Computed values

According to optB88-vdW, Ba$_{3}$CaAg$_{4}$Se$_{2}$Te$_{2}$F$_{4}$ (space group I4mm) (remark: doubtful: it includes the strain energy of another functional's geometry) has an energy of mixing ΔE$_{mix}$ (reference states: Ba$_{2}$Ag$_{2}$SeTeF$_{2}$ and Ca$_{2}$Ag$_{2}$SeTeF$_{2}$, both in space group P4mm) of 17.06 meV per atom.
According to optB88-vdW, BaCa$_{3}$Ag$_{4}$Se$_{2}$Te$_{2}$F$_{4}$ (space group I4mm) (remark: doubtful: it includes the strain energy of another functional's geometry) has an energy of mixing ΔE$_{mix}$ (reference states: Ba$_{2}$Ag$_{2}$SeTeF$_{2}$ and Ca$_{2}$Ag$_{2}$SeTeF$_{2}$, both in space group P4mm) of 12.26 meV per atom.